Simulation summary

Formula, Symmetry, System, Theory, Computed band gap [eV], experiment
purple plague (AuAl2), Fm-3m, +1.2% biaxial strain in the (001) plane, MN12-SX, 0.00, "unstrained AuAl2 (Fm-3m): band gap 0 eV (a metal, no gap)"
LaPdZn2Si, Imm2, -, PBEsol, 0.00, -
Nb₂GaC MAX phase, -, under biaxial strain of +0.75% in the (0001) plane, PBEsol, 0.00, -
Al₄GaNAs₄, I-4, -, LAK, 2.03, -
K₂In₂SiGe₃O₁₂, P1, -, DD-r²SCANH, 6.36, -
In₂Ga₂N₃Sb, R3m, P = 16 GPa, r2SCAN, 0.00, -
NbTi₃Si₄, Pm, -, LDA, 0.00, -
TaNbVW, F-43m, -, mBEEF, 0.00, -
ScGa2Al2N5, R3m, -, GW (G0W0@HSE06), 4.21, -
WMo₂STe₃Se₂, Cm, under biaxial strain of -1.5% in the (001) plane, HSE06, 1.47, -
Rb₂PdF₂I₂, Pmm2, -, evGW@r²SCAN, 3.84, -
K₂InBr₅, C2, -, optB88-vdW, 2.62, -
Mg₂C₃, C2/m, +3.6% [001] uniaxial strain, r²SCAN+D4, 1.45, -
Ba₂Lu₂O₅, P4/mmm, "+3% biaxial strain in (001), no Poisson relaxation", r2SCAN, 2.40, -
CuInGeS₄, I-4, under biaxial strain of +2% in the (100) plane, DD-RSH-CAM, 2.83, -
TlHGeF₆, P1, -, DD-r²SCANH, 8.90, -
Sc₃AlN₄, Cmmm, -, HSE12s, 1.50, -
CuSbS₄, C2/c, -, HISS, 1.90, -
TlBiS₂, R3m, -, evGW0@r²SCAN, 1.30, TlBiS2 (R-3m): band gap 0.4 eV
SrTa₂O₆, P-31m, -, GW (G0W0@r²SCAN), 6.44, SrTa2O6 (phase not stated): band gap 4.4 eV (powder)
Sb₆WO₁₂, R-3, -, DSH, 4.32, -
Zr₃CuGa₅, P-62m, -, vdW-DF-cx, 0.00, -
HfZr₃S₃Se₅, P3m1, -, HSE06+D3(BJ), 0.77, -
VGa, Cmmm, -, HSE06, 0.00, "VGa (phase not stated): band gap 0 eV (a metal, no gap)"